gas-phase dissociative ionization e⁻ + ZnH(OMe) → Zn(OMe) + H⁺ + 2 e⁻ by PBE0-D3(BJ)//ωB97X-D3(BJ) (remark: not checked against measurements) -> minimum energy thermochemically required for the reaction at 0 K 16.93 eV
gas-phase dissociative ionization e⁻ + AlMe3(thf) → AlMe2(thf)⁺ + CH3 + 2 e⁻, thf: tetrahydrofuran by ωB97M-V//ωB97X-D3(BJ) (remark: not checked against measurements) -> minimum energy thermochemically required for the reaction at 0 K 8.13 eV
gas-phase dissociative electron attachment e⁻ + HiPr-amd → iPr-amd⁻ + H, parent molecule: N,N'-diisopropylacetamidine by B2GP-PLYP-D3(BJ)//ωB97X-D3(BJ) (remark: not checked against measurements) -> minimum energy thermochemically required for the reaction at 0 K 2.11 eV
the gas-phase dissociative electron attachment e⁻ + SiCl4 → SiCl3 + Cl⁻ by ωB97M-V//ωB97X-D3(BJ) (remark: not checked against measurements) -> minimum energy thermochemically required for the reaction at 0 K 1.15 eV
dipolar dissociation (DD) channel e + SO2I2 → O⁻ + [SOI2]⁺ + e (gas phase, rearranged cation) by ωB97M-V//ωB97X-D3(BJ) (remark: not checked against measurements) -> minimum energy thermochemically required for the reaction at 0 K 11.84 eV
gas-phase dissociative ionization e⁻ + Ta(O)Me → TaO⁺ + CH3 + 2 e⁻ by r²SCAN-D4//ωB97X-D3(BJ) (remark: not checked against measurements) -> minimum energy thermochemically required for the reaction at 0 K 10.50 eV
the gas-phase dissociative ionization e⁻ + SbCl2I → SbClI⁺ + Cl + 2 e⁻ by ωB97M-V//ωB97X-D3(BJ) (remark: not checked against measurements) -> minimum energy thermochemically required for the reaction at 0 K 11.35 eV
ion-pair production in the gas phase (e + Ir(OH)2 → Ir(OH)⁺ + OH⁻ + e) by CCSD(T)//ωB97X-D3(BJ) (remark: not checked against measurements; a ground state's spin is unsure) -> minimum energy thermochemically required for the reaction at 0 K 11.00 eV
gas-phase dissociative ionization e⁻ + AlCl2(OiPr) → AlCl2⁺ + OiPr + 2 e⁻ by r²SCAN-D4//ωB97X-D3(BJ) (remark: not checked against measurements) -> minimum energy thermochemically required for the reaction at 0 K 12.58 eV
the gas-phase dissociative ionization e⁻ + TeCl(SMe) → TeCl⁺ + SMe + 2 e⁻ by ωB97M-V//ωB97X-D3(BJ) (remark: not checked against measurements) -> minimum energy thermochemically required for the reaction at 0 K 11.04 eV
gas-phase ion-pair formation e⁻ + SiCl2(thf) → SiCl2⁻ + THF⁺ + e⁻, thf: tetrahydrofuran by B2GP-PLYP-D3(BJ)//ωB97X-D3(BJ) (remark: not checked against measurements) -> minimum energy thermochemically required for the reaction at 0 K 9.00 eV
the gas-phase dissociative ionization e⁻ + SnCl4(NCMe) → SnCl4 + MeCN⁺ + 2 e⁻, NCMe: acetonitrile by PBE0-D3(BJ)//ωB97X-D3(BJ) (remark: not checked against measurements) -> minimum energy thermochemically required for the reaction at 0 K 12.07 eV
the gas-phase dissociative electron attachment e⁻ + ZnMe(NEtMe) → Zn(NEtMe) + CH3⁻ by CCSD(T)//ωB97X-D3(BJ) (remark: not checked against measurements) -> minimum energy thermochemically required for the reaction at 0 K 3.29 eV
gas-phase ion-pair formation e⁻ + HfCl3(OtBu) → HfCl3⁻ + OtBu⁺ (rearranged) + e⁻ by B2GP-PLYP-D3(BJ)//ωB97X-D3(BJ) (remark: not checked against measurements) -> minimum energy thermochemically required for the reaction at 0 K 10.18 eV
gas-phase negative ion formation via e⁻ + POCl3 → POCl2⁻ + Cl by ωB97M-V//ωB97X-D3(BJ) (remark: not checked against measurements) -> minimum energy thermochemically required for the reaction at 0 K -0.01 eV
CO⁺ + YCl3 + 2e⁻ fragmentation channel of gas-phase YCl3(CO) under electron impact by ωB97M-V//ωB97X-D3(BJ) (remark: not checked against measurements) -> minimum energy thermochemically required for the reaction at 0 K 14.80 eV
gas-phase dissociative electron attachment e⁻ + Ir(CNMe) → Ir⁻ + CNMe, CNMe: methyl isocyanide by B2GP-PLYP-D3(BJ)//ωB97X-D3(BJ) (remark: not checked against measurements) -> minimum energy thermochemically required for the reaction at 0 K 1.47 eV
ion-pair production in the gas phase (e + IrF(NH2) → IrF⁺ + NH2⁻ + e) by PBE0-D3(BJ)//ωB97X-D3(BJ) (remark: not checked against measurements; a ground state's spin is unsure) -> minimum energy thermochemically required for the reaction at 0 K 12.53 eV
gas-phase ion-pair formation e⁻ + InH3(PMe3) → InH2(PMe3)⁺ + H⁻ + e⁻ by r²SCAN-D4//ωB97X-D3(BJ) (remark: not checked against measurements) -> minimum energy thermochemically required for the reaction at 0 K 7.66 eV
gas-phase dissociative ionization e⁻ + NbEtCl4 → NbCl4⁺ + C2H5 + 2 e⁻ by ωB97M-V//ωB97X-D3(BJ) (remark: not checked against measurements) -> minimum energy thermochemically required for the reaction at 0 K 9.39 eV
gas-phase ion-pair formation e⁻ + MoCpH2 → MoCpH⁺ + H⁻ + e⁻ by ωB97M-V//ωB97X-D3(BJ) (remark: not checked against measurements) -> minimum energy thermochemically required for the reaction at 0 K 8.37 eV
dissociative electron attachment to gas-phase SeO(OH)2 producing SeO(OH)⁻ and OH by PBE0-D3(BJ)//ωB97X-D3(BJ) (remark: not checked against measurements) -> minimum energy thermochemically required for the reaction at 0 K 1.44 eV
gas-phase negative ion formation via e⁻ + GeHFCl → GeFCl⁻ + H by PBE0-D3(BJ)//ωB97X-D3(BJ) (remark: not checked against measurements) -> minimum energy thermochemically required for the reaction at 0 K 0.00 eV
gas-phase negative ion formation via e⁻ + SiF3(NCO) → SiF2(NCO)⁻ + F by r²SCAN-D4//ωB97X-D3(BJ) (remark: not checked against measurements) -> minimum energy thermochemically required for the reaction at 0 K 4.50 eV
gas-phase dissociative attachment (e + Si(OH)4 → OH⁻ + Si(OH)3) by B2GP-PLYP-D3(BJ)//ωB97X-D3(BJ) (remark: not checked against measurements) -> minimum energy thermochemically required for the reaction at 0 K 4.08 eV
the gas-phase ion-pair formation e⁻ + SnH(OH)3 → SnH(OH)2⁺ + OH⁻ + e⁻ by r²SCAN-D4//ωB97X-D3(BJ) (remark: not checked against measurements) -> minimum energy thermochemically required for the reaction at 0 K 9.86 eV
GaCl⁺ formation from gas-phase GaCl2 (e⁻ + GaCl2 → GaCl⁺ + Cl + 2e⁻) by PBE0-D3(BJ)//ωB97X-D3(BJ) (remark: not checked against measurements) -> minimum energy thermochemically required for the reaction at 0 K 11.92 eV
gas-phase dissociative ionization e⁻ + NiCl2(py) → NiCl(py) + Cl⁺ + 2 e⁻, py: pyridine by PBE0-D3(BJ)//ωB97X-D3(BJ) (remark: not checked against measurements) -> minimum energy thermochemically required for the reaction at 0 K 16.39 eV
gas-phase dissociative ionization e⁻ + SnH3(NHMe) → SnH3 + NHMe⁺ (rearranged) + 2 e⁻ by PBE0-D3(BJ)//ωB97X-D3(BJ) (remark: not checked against measurements) -> minimum energy thermochemically required for the reaction at 0 K 8.77 eV
dissociative electron attachment to gas-phase RuCl2(CO) producing RuCl2⁻ and CO by CCSD(T)//ωB97X-D3(BJ) (remark: not checked against measurements) -> minimum energy thermochemically required for the reaction at 0 K -1.46 eV
H⁺ fragment ion production via e⁻ + PdH2 → PdH + H⁺ + 2e⁻ in the gas phase by ωB97M-V//ωB97X-D3(BJ) (remark: not checked against measurements; a species has a lower, rearranged form) -> minimum energy thermochemically required for the reaction at 0 K 14.53 eV
H2O⁺ + AlH2 + 2e⁻ fragmentation channel of gas-phase AlH2(OH2) under electron impact by ωB97M-V//ωB97X-D3(BJ) (remark: not checked against measurements) -> minimum energy thermochemically required for the reaction at 0 K 13.07 eV